crystal	case	method	mean phosphorus-gallium bond length to the surface before the kick [Å]	pre-kick Bader charge of the kicked P [e]	avg. Bader charge (bonded Ga neighbors, pre-kick) [e]
bare GaP(110)	recoil ejection of P from the surface, kick along the outward normal to the P atom, which has 4 P-Ga bonds to the surface and lies 2.13 Å below the highest atom, 1.25 nm² cell at 0 K	r²SCAN	2.35	-0.85	0.83